Calculated properties

compound & symmetry & system & functional & remark & ¹⁷O A$_{iso}$ [MHz] & anisotropic ¹⁷O hyperfine coupling constant b (A∥ = a + 2b) [MHz] & ¹⁷O NQCC [MHz] & η & Voronoi spin population of the atom [electrons] & l = 0 projected spin population in the atom's PAW sphere [electrons] \\
\hline
polar orthorhombic HfO$_{2}$ & #29 & nearest-neighbor Ti$_\text{Hf}$–O$_\text{i}$ pair, charge -1, spin 1/2, about C1 symmetry, nucleus: O with 1 O at 2.02 Å and 3 Hf at 2.06 to 2.35 Å, part of the defect and with the most spin & DFT-HSE06 & this charge is never the stable one; the electron may be partly the host's own & -62.8 & -89.4 & -7.86 & 0.19 & 0.543 & 0.011 \\